Simulation summary

With DD-RSH-CAM, we obtain for a P dopant on a Zn site in zinc-blende ZnSe (F-43m, no. 216) an emission FWHM at 300 K for hole capture in charge state 0 of 0.52 eV.
Calculations on one Ne atom on free-standing pristine graphene (at the transition state for passing through) with HSE06-D3(BJ) on r²SCAN+rVV10 geometries (remark: bonds of the sheet break open) yield a size of the largest atomic moment that opposes the main one (in its PAW sphere) of 0.28 μB and a size of the largest atomic moment (in its PAW sphere) of 0.28 μB.
With RPBE, we obtain for a single Ru adatom on Ru(0001) with Mg in a quarter of its top layer (remark: the same calculation in r2SCAN+rVV10 missed its lab check on metal adatoms; the added element's arrangement is assumed) an atomic adsorption energy with respect to the isolated atom (negative means binding) of -5.330 eV.
With LC-ωPBE-D3(BJ)/SMD//B3LYP-D4, we obtain for the aqueous cleavage of the Si-O bond of Si(CH3)2-O in the ring Si(CH3)2O(SiH2O)2 (a cluster model of a low-k organosilicate) by water (3 additional explicit water molecules, pure water, direct pathway without an adduct) (remark: this method missed its lab check) a reactant-complex free energy at 25 °C, referenced to the free reactants of 26.0 kJ mol⁻¹, a ΔGTS vs. isolated reactants (Si–O formation + Si–O scission + 4 H transfers, T = 25 °C) of 133.0 kJ mol⁻¹ and a ΔG of the product complex vs. separated reactants (25 °C) of 11.1 kJ mol⁻¹.
Calculations on wurtzite AlN with Mg and Hf substituting for 12.5% and 12.5% of all cations, respectively, and successively filling neighboring (0001) planes (no external stress, supercell composition Al36Mg6Hf6N48) with PBEsol yield an ε11^S (static, ⊥ c) of 9.29 and a κ33 (static, fixed strain) of 10.42.
Calculations on GaAs (space group F-43m) doped with Ge to 1.4×10²¹ cm⁻³ (6.25% substitution of Ga) (without spin-orbit coupling, periodic arrangement of neutral dopant atoms, undoped bulk r2SCAN cell dimensions) with r2SCAN (remark: not checked against measurements) yield an EV(doped) − EV(undoped) with the host cores aligned of -0.068 eV, a valence-band-edge spectral weight after doping of 99 %, a proportion of the VBM wavefunction residing on Ge of 1.1 %, a change in CBM energy due to doping, with the host atom cores as reference of -0.254 eV, a retained spectral weight at the conduction band minimum (CBM) of 88 % and a Ge character at the bottom of the conduction band of 8.2 %.
With ωB97M-V//ωB97X-D3(BJ), we obtain for gaseous Co(OC6H5)(CO)2 (remark: a ground state's spin is unsure) a singlet–triplet gap (ES − ET) of 16.3 kJ mol⁻¹.
Calculations on a C atom (bonded to 3 H and C) of intact adsorbed MeCHO on hydroxylated monoclinic HfO2(-111), with 2.3 terminal OH and 2.3 bridging OH per nm² (coverage 0.76 per nm²) with r²SCAN ΔSCF on r²SCAN+rVV10 geometries (remark: its lab check passed, but had no case like this; a bond of the surface opens) yield a C 1s core-level binding energy (CLBE, from the surface's pre-adsorption vacuum level, aligned to one measured peak) of 289.59 eV.
With LAK with a full core hole on r²SCAN geometries, we obtain for an O atom (of a hydroxyl; neighbours Zn at 2.14 Å (which has 5 O), In at 2.15 Å (6 O), In at 2.57 Å (6 O); H at 0.979 Å; 0.98 Å from the defect) at interstitial H (charge +1; as a hydroxyl; nearest metals Zn at 2.4 Å, In at 2.5 Å, In at 2.7 Å, Ga at 3.0 Å and In at 3.0 Å) in amorphous In-Ga-Zn-O (In:Ga:Zn = 3:1:2) (remark: such values missed their lab check; a learned potential made the glass) a ΔE_onset (O K-edge XAS, relative to the same atom without the defect) of 1.92 eV and an O K-edge XANES centroid shift (same atom, with defect minus without) of 0.92 eV.
With r2SCAN, we obtain for a Ti dopant on a Hf site in monoclinic HfZrO4 (Pc, no. 7) (polar o-phase, (001) planes stacked Hf/Zr/Hf/Zr, q = 0) (remark: such values missed their lab check) an initial-state ΔBE(O 1s) vs. defect-free crystal (single atom at r = 3.3 Å from defect center) of 0.00 eV, an initial-state ΔBE(O 1s) vs. defect-free crystal (single atom at r = 3.5 Å from defect center) of 0.01 eV and an initial-state ΔBE(O 1s) vs. defect-free crystal (single atom at r = 4.4 Å from defect center) of 0.10 eV.
Calculations on CH3CCHCCH2(a) → CH2CCHCCH2(a) + H(a) on RhAl(110)-Al/Rh with harmonic transition-state theory on optB88-vdW//rev-vdW-DF2 (remark: the same calculation in rev-vdW-DF2 missed its lab check on barriers) yield a log₁₀ of the forward rate constant kf (s⁻¹) at 200 °C of 8.8, a log₁₀ of the forward rate constant kf (s⁻¹) at 300 °C of 9.5, a log₁₀ of the forward rate constant kf (s⁻¹) at 400 °C of 10.0 and a log10 of the site-normalized backward rate constant in s⁻¹ at unit coverages, 300 °C of 8.2.
Calculations on the reaction Al(CH3)3* → Al(CH3)2* + CH3* on Al/Ni-terminated NiAl(110) precovered with 2.4 acac per nm² (1.64 nm² cell, acac: acetylacetonate) with RPBE//rev-vdW-DF2 yield a transition-state energy relative to the gas-phase reactant of 1.47 eV.
With r²SCAN+rVV10, we obtain for the etch step (*Ge)2(*GeCl)GeCl + NH3(g) → (*Ge)2(*GeCl)Ge(NH2) + HCl(g) (NH3 replacing Cl) on Cl/Ge(100)-(2×1) with Cl-Ge-Ge-Cl dimers (lateral cell size: 1.28 nm²) (remark: the saddle may be that of another motion) a zero-point energy term ΔZPE in the reaction barrier from the adsorbed state of -0.15 eV and a vibrational zero-point correction to the saddle-point energy relative to the infinitely separated reactants of -0.02 eV.
With r2SCAN, we obtain for an O atom (bonded to 3 In and 1 Zn; 2.91 Å from the defect) at an O vacancy holding one H (charge -1; as H on metal; the missing O was bonded to 3 In and 1 Ga; nearest metals Zn at 1.4 Å, In at 1.8 Å, In at 2.3 Å, Ga at 3.0 Å and Ga at 3.5 Å) in a-InGaZnO4 (low density, 5.53 g/cc) (remark: such values missed their lab check; a learned potential made the glass; metals trap two of the electrons, and in HSE06 such forms are almost never as stable as charge +1; includes a lasting rearrangement of the glass) a ¹⁷O quadrupolar coupling constant C_Q of 3.55 MHz and an asymmetry parameter η of the electric field gradient tensor of 0.24.
With r²SCAN molecular dynamics, we obtain for the recoil ejection of O from the surface of bare α-quartz SiO2(0001), closed by siloxane bridges (kick 25° from the outward normal at a random open azimuth to the O atom, which has 2 O-Si bonds to the surface and is outermost, 1.44 nm² cell at 0 K, one trajectory after a recoil of 11.57 eV) an outward normal displacement of O at t = 5.47 fs of 0.56 Å, an outward normal displacement of O at t = 11.01 fs of 1.02 Å, an outward normal displacement of O at t = 20.35 fs of 1.52 Å, an outward normal displacement of O at t = 33.13 fs of 2.00 Å, an outward normal displacement of O at t = 50.49 fs of 2.56 Å and an outward normal displacement of O at t = 66.17 fs of 3.05 Å.
Calculations on a Ga atom (neighbours O at 1.95, 1.96, 1.98 and 1.99 Å; H at 1.72 Å; nearest metal Ga at 3.00 Å; 1.72 Å from the defect) at an O vacancy holding one H (charge +1; as H on metal; the missing O was bonded to 3 Ga; nearest metals Ga at 1.9 Å, Ga at 2.1 Å, Ga at 2.3 Å, In at 3.0 Å and Ga at 3.4 Å) in amorphous In-Ga mixed oxide with a molar In-to-Ga ratio of 1:5 with HSE06 ΔSCF on r²SCAN geometries (remark: not checked against measurements; a learned potential made the glass; without the cell's charged background, about 0.2 eV higher per unit of positive charge) yield a Ga 2p core-level binding energy shift relative to the Ga average in the defect-free film of 0.52 eV.
Calculations on WZ Al0.67Sc0.33N(0001) between (0001)-oriented hafnium plates with no voltage across them (8 cation planes thick, ordered alloy with zigzag chains of the rarer cation, hcp Hf strained to fit the film, single domain, at the interface that the polarization points toward) with r²SCAN+rVV10 (remark: not checked against measurements; an interface reacted; the film reconstructed here) yield a d_int (last cation plane of the film to first plane of the electrode) of 2.33 Å, a buckling of the first electrode layer of 0.10 Å, an area-normalized Bader charge of the adjacent half-electrode of 9.79 e/nm², a Bader atomic charge averaged over the film's outermost N atoms of -2.14 e and a largest outward offset of the film's N from its terminal cation layer of 3.59 Å.
With HSE06, we obtain for the Li interstitial in alpha-Si3N4 (P31c, no. 159) (remark: this charge state isn't settled) a r_min(Li–N), charge state q = -1 of 2.23 Å.
Calculations on gaseous ZrCl3I⁻ (doublet, anion of: trichloroiodozirconium) with ωB97X-D3(BJ) yield a charge on the Zr atom from Hirshfeld population analysis (HPA) of 0.31 e, a Hirshfeld charge per Cl atom of -0.32 e, a charge on the I atom from Hirshfeld population analysis (HPA) of -0.34 e, a Hirshfeld spin population ρ_spin(Zr) of 0.82, an unpaired spin population on each chlorine from Hirshfeld analysis of 0.04 and a Hirshfeld spin population ρ_spin(I) of 0.06.
Calculations on the reaction Rh(CH2CHCH2)3* → Rh(CH2CHCH2)2* + CH2CHCH2* on Rh(111) precovered with 10.2 O per nm² (1.57 nm² cell) with r²SCAN+rVV10//rev-vdW-DF2 (remark: the same calculation in rev-vdW-DF2 missed its lab check on clean surfaces' barriers; the path may rise further; any barrier to entering the layer is left out; only an estimate, as no saddle converged; the slab's lower magnetic state isn't used) yield a transition-state energy relative to the gas-phase reactant of -1.67 eV.
With r²SCAN ΔSCF on r²SCAN+rVV10 geometries, we obtain for an F atom (in F4Mo; bonded to Mo; one of 3 alike) of reacted MoF6 (split into F4Mo (on Al and O) and 2 × F (on Al)) on bare alpha-Al2O3 (0001) (coverage = 0.73/nm2) (remark: not checked against measurements; other products may be lower; less sure, as electrons probably drifted into a level that the hole pulls down) a F 1s core-level shift with respect to Mo-bound F in gaseous MoF6 of -3.08 eV and a F 1s core-level shift minus its initial-state part, relative to F bonded to Mo in gas-phase MoF6 of -1.73 eV.
With PBE0-D3(BJ), we obtain for the gas-phase reaction ZnMeBr → ZnMe + Br a bond dissociation enthalpy at 298 K of 395.8 kJ mol⁻¹ and an entropy change of the reaction at 298 K and 1 bar of 129 J/(mol K).
With r²SCAN+rVV10, we obtain for germanium-doped zinc blende Zn0.67Mg0.33O, 2.08% of cation sites, with vacancy compensation on 2.08% of cation sites (cell and ions relaxed to zero stress, single Zn30Mg16GeO48 SQS cell) an average AIM (Bader) charge of Zn of 1.27 e, an average AIM (Bader) charge of Mg of 1.73 e, an average AIM (Bader) charge of Ge of 2.42 e and an average AIM (Bader) charge of O of -1.42 e.
With ωB97X-D3(BJ), we obtain for the product complex of the gas-phase ligand exchange Pt(acac)2 + Al(CH3)3 → Pt(acac)(CH3) + Al(acac)(CH3)2 (singlet; acac: acetylacetonate) a Pt-O bond length (bond that breaks during the reaction) of 3.21 Å, a MBO(Pt–O) for the bond broken during the reaction of 0.00, an Al-C bond length (bond that breaks during the reaction) of 3.29 Å, a MBO(Al–C) for the bond broken during the reaction of 0.11, a d(Pt–C) for the bond formed by the reaction of 2.02 Å and a Pt–C Mayer BO (bond made in the reaction) of 0.95.
With HSE06 (relaxed in HSE06) + transition-state theory with r²SCAN prefactors, we obtain for a single H trapped at an O vacancy in amorphous In–Zn–O with an In:Zn cation ratio of 1:3 (averaged over sites) (remark: a learned potential made the glass; not checked against measurements; only 10 of 21 sites gave a value; in r2SCAN it would probably ionise first at some sites) a log₁₀ Γ (Γ in s⁻¹), minimum-barrier H hop between metal sites, charge +1, T = 100 °C of -5.0, a log₁₀ Γ (Γ in s⁻¹), minimum-barrier H hop between metal sites, charge +1, T = 250 °C of 0.4 and a log₁₀ Γ (Γ in s⁻¹), minimum-barrier H hop between metal sites, charge +1, T = 400 °C of 3.3.
Calculations on the reaction Ti(HBr)N* → TiN* + HBr* on N/Ti-terminated TiN(100) with harmonic transition-state theory on optB88-vdW//rev-vdW-DF2 (remark: the same calculation in rev-vdW-DF2 missed its lab check on barriers; freeing the products takes more than this barrier; only an estimate, as no saddle converged; a reactant or product has no intact minimum) yield a log₁₀ of the forward rate constant kf (s⁻¹) at 200 °C of 10.1, a log₁₀ of the forward rate constant kf (s⁻¹) at 300 °C of 10.5 and a log₁₀ of the forward rate constant kf (s⁻¹) at 400 °C of 10.8.
Calculations on the reaction Cl* + H* → HCl(g) (recombinative desorption) at neighbouring atoms of two dimers in one row (Si-Cl and Si-H) on otherwise clean Si(001)-2×1 under +1.5% in-plane strain (2.44 nm² simulation cell) with HSE06-D3(BJ)//r²SCAN+rVV10 (remark: r2SCAN+rVV10 missed its lab check on barriers; no saddle was found) yield an activation energy of 2.73 eV.
Calculations on the elementary step CH3NHCH2* + * → CH3NHCH* + H* on W(110) with harmonic transition-state theory on rev-vdW-DF2 (remark: this method missed its lab check on barriers) yield a log₁₀ of the forward rate constant kf (s⁻¹) at 200 °C of 9.2, a log₁₀ of the forward rate constant kf (s⁻¹) at 300 °C of 9.9, a log₁₀ of the forward rate constant kf (s⁻¹) at 400 °C of 10.4 and a log10 of the site-normalized backward rate constant in s⁻¹ at unit coverages, 300 °C of 5.0.
Calculations on [Ti(OH)4(H2O)2](aq) + H2NSO3⁻(aq) + H⁺(aq) ⇌ [Ti(H2NSO3)(OH)3(H2O)2](aq) + H2O (ligand, in any protonation state: sulfamate) with DLPNO-CCSD(T)/CBS//B3LYP-D4 plus ωB97M-V/SMD solvation with no outer waters and a literature proton hydration energy (remark: not checked against measurements, and ωB97M-V/SMD's mean absolute error on binding constants is 8.1 log units) yield a log10(Keq) at T = 25 °C of 4.3.
Calculations on gaseous LaCl2(OiPr)⁺ (doublet, cation of: dichloro(isopropoxo)lanthanum) with ωB97X-D3(BJ) yield a charge on the La atom from Hirshfeld population analysis (HPA) of 1.12 e, a Hirshfeld charge per Cl atom of -0.24 e, a sum of Hirshfeld atomic charges over the isopropoxido ligand of 0.36 e, a Hirshfeld spin population ρ_spin(La) of 0.01, an unpaired spin population on each chlorine from Hirshfeld analysis of 0.01 and a Hirshfeld spin population (Nα − Nβ) of the iPrO moiety of 0.97.
With HSE06, we obtain for an O vacancy with added NH near the interface of amorphous SiO2 on amorphous InGaZnO4 (at a depth of 3.3 Å in amorphous InGaZnO4 from interface 1) (remark: one site in one model; the passivant doesn't stay bonded at the defect) a spin-only total magnetic moment of the supercell, charge state +3 of 1 μ_B and a Hirshfeld spin on the main spin-bearing atom, N, q = +3 of 0.63 μ_B.
With LAK + Boltzmann transport with a constant relaxation time, we obtain for orthorhombic TiCuSi (Pnma, no. 62) (at the r2SCAN equilibrium geometry, lattice constants ordered b < a < c) (remark: the same calculation in r2SCAN missed its lab check on Hall coefficients for a constant mean free path) an ordinary Hall effect (OHE) coefficient in a weak a-axis magnetic field at 295 K (negative for electrons) of 0.790 ×10⁻¹⁰ m³/C, an ordinary Hall coefficient R0 at 295 K in a weak field parallel to b (negative for electron-like carriers) of 5.39 ×10⁻¹⁰ m³/C, a low-field ordinary Hall coefficient RH at 295 K for B ∥ c of 2.96 ×10⁻¹⁰ m³/C and an ordinary Hall coefficient R0 in the weak-field limit at 295 K, averaged over directions (negative for electron-like carriers) of 3.05 ×10⁻¹⁰ m³/C.